DFT results

MgCd4STe4 in I-4m2 was studied in r2SCAN, where its formation energy equals -0.69 eV per atom.
CoGeNi2Si4 in Pmm2 was studied in PBEsol, where its formation energy equals -0.24 eV per atom.
Within PBEsol, Mn3Co4Al in Cmcm is found to have a formation energy of -0.17 eV per atom.
Within LDA, Pb2Zn2SeTe3 in P3m1 (remark: doubtful: it includes the strain energy of another functional's geometry) is found to have a formation energy of -0.14 eV per atom.